Computed values

## Ge2Si5C (P3m1), at 12 GPa
GGA-PBEsol results
density of states N(E) averaged over approximately E_F ± 0.2 eV: 0.153 states/eV per atom

## LaIrPd (Imma, No. 74)
r²SCAN results
density of states N(E) averaged over approximately E_F ± 0.2 eV: 0.601 states/eV per atom

## Mn2FeAl (Fm-3m)
r2SCAN+SOC results
remark: not the ground state
density of states N(E) averaged over approximately E_F ± 0.2 eV: 0.582 states/eV per atom
maximum spin magnetic moment on a single atom: 3.013 Bohr magnetons
maximum on-site orbital magnetic moment (absolute value): 0.023 Bohr magnetons

## Pd4NiCuSn2 (Pmmm), +4.5% shear strain between [010] and [001]
GGA-PBEsol results
density of states N(E) averaged over approximately E_F ± 0.2 eV: 0.402 states/eV per atom
E_strain: 7.306 meV per atom
shear stress: 3.496 GPa